Task: estimate the rev-vdW-DF2 result for B20 RuGe in P213.
Answer: enthalpy of formation -0.16 eV per atom

Task: estimate the MACE-MPA-0 (machine-learned potential) result for the neutral V_Bi defect in NiAs-type PtBi (48-atom cell, Bi-rich).
Answer: E_form 1.96 eV

Task: estimate the rSCAN result for orthorhombic Ge2 Pt1 (100) in Pnnm (11.5 Å film).
Answer: density of states within about 0.2 eV of the Fermi energy 0.464 states/eV per atom

Task: estimate the DFT (PBEsol) result for 3C-AlN (110) (9.3 Å film).
Answer: ionization energy 5.74 eV
When AlN (P63mc) is measured, the ionisation energy is 9.5 eV (air-exposed epitaxial film, unchanged after sputter and anneal, synchrotron ARUPS).

Task: estimate the DFT (PBEsol) result for rhombohedral C1 Ge1 Pb1 Si1 in R3m.
Answer: unit-cell parameter a 3.819 Å and lattice constant c 18.71 Å

Q: What does r2SCAN meta-GGA give for the Si_As defect (next to 4 In) in trigonal Al1 As2 In5 P4 in P3m1 (1 in 8)?
A: The unit-cell parameter a is 4.152 Å, the lattice constant c is 20.60 Å, the ⟨dNN⟩ (dopant site, 4-fold coordination) is 2.563 Å and the ΔV/V (per-atom volumes) is -0.188 %.

Q: What does DFT (PBEsol) give for the neutral V_O defect (next to 1 Re and 1 W) in tetragonal O6 Re1 W1 in P4/mmm (32-atom cell)?
A: The density of states within about 0.4 eV of the Fermi energy is 0.250 states/eV per atom.

Q: What does WC give for a two-dimensional crystal of Hf3 S6 Se2 Sn1 (remark: doubtful: the gap is so narrow that the bands may be crossed or inverted)?
A: The computed band gap is 0.08 eV.

Q: What does LAK give for a two-dimensional crystal of Hf1 S1 Se2 Sn1 Te1 (remark: doubtful: so small a gap may close between the k-points)?
A: The computed band gap is 0.02 eV.

Q: What does DFT-LDA give for the neutral V_Zn defect (site 3 of 3) in 6H-ZnS in P6_3mc (36-atom cell, S-rich)?
A: The E_form is 2.28 eV.

Task: estimate the PBEsol+D3(BJ) result for Br substituting for Cl in zinc-blende CuCl in F-43m (1 in 16) (remark: doubtful: it includes the strain energy of another functional's geometry).
Answer: energy of substitution 0.17 eV

Q: What does SevenNet-l3i5 (machine-learned potential) give for defect chalcopyrite CdIn2Se4 in I-4?
A: The average volume per atom is 30.5 Å³ per atom.

Task: estimate the DFT (PBEsol) result for monoclinic Cu5 Ni1 (010) in C2/m (7.5 Å film).
Answer: surface energy per unit area 1.96 J m⁻²

Task: estimate the DFT (PBEsol) result for orthorhombic Ge1 Si1 W1 in Cmmm.
Answer: density of states within about 0.2 eV of the Fermi energy 0.177 states/eV per atom

Q: What does DFT (PBE) give for the (110) surface of B2 CoAl in Pm-3m (10.0 Å film)?
A: The electron work function is 4.86 eV.

Q: What does DFT-LDA give for orthorhombic Al1 Ta1 (010) in Cmmm (19.0 Å film) (remark: doubtful: it includes the strain energy of another functional's geometry)?
A: The surface energy per unit area is 2.32 J m⁻².

Q: What does DFT (PBEsol) give for monoclinic Ge1 O4 Si1 in P2_1?
A: The enthalpy of formation is -2.28 eV per atom.

Q: What does r2SCAN meta-GGA give for the neutral V_Pd defect in B2 MnPd in Pm-3m (32-atom cell)?
A: The density of states within about 0.4 eV of the Fermi energy is 0.474 states/eV per atom, the total spin magnetic moment of the cell is 0.000 μ_B and the maximum local spin moment is 4.217 μ_B.

Q: What does DFT (PBE) give for trigonal Mo1 N2 W1 in P3m1?
A: The density of states within about 0.2 eV of the Fermi energy is 0.636 states/eV per atom and the mean magnitude of the group velocity on the Fermi surface is 3.714 10⁵ m/s.

Task: estimate the DFT (PBE) result for the (100) surface of CoNiAl2 in P21 (4.6 Å film).
Answer: surface energy per unit area 1.83 J m⁻²

Q: What does DFT-LDA give for As substituting for S (site 2 of 3) in Sn2S3Se in C2/m (8.33% As)?
A: The computed E_LUMO − E_HOMO is 0.000 eV.

Q: What does DFT (PBE) give for the Si_Ge defect (site 1 of 2) in tetragonal Ge1 Li1 in I4_1/amd (16.7% Si)?
A: The density of states within about 0.4 eV of the Fermi energy is 0.214 states/eV per atom.

Q: What does PBE+D3(BJ) give for the Sb_Te defect in rhombohedral Pt1 Te1 in R-3m (25% Sb)?
A: The density of states within about 0.4 eV of the Fermi energy is 0.487 states/eV per atom.

Q: What does MACE-MPA-0 (machine-learned potential) give for trigonal Cu4 Na1 O1 S3 in P3m1?
A: The maximum zone-centre vibrational frequency of the computational cell is 599.9 cm⁻¹.